DFT results

Compound & Symmetry & Theory & Calculated Eg [eV] \\
\hline
HfK₂Br₅Cl & I4mm & HSE06 hybrid DFT & 4.21 \\
MoCs₂BrCl₆ & P1̄ & HSE06 hybrid DFT & 1.21 \\
Fe5Pd2Pt5 & C2/m & HSE06 hybrid DFT & 0.00 \\
Ru2CrSn & Fm-3m & HSE06 hybrid DFT & 0.20 \\
KSbOSe & Cc & HSE06 hybrid DFT & 2.46 \\
BaCo₂P₂O₈ & R3̄ & GW (G0W0 from r2SCAN) & 2.96 \\
sodium manganese tin selenide Na₂MnSnSe₄ & I4̄ & HSE06 hybrid DFT & 2.21 \\
iron chromium oxide Fe₂Cr₃O₁₂ & P1̄ & HSE06 hybrid DFT & 3.12 \\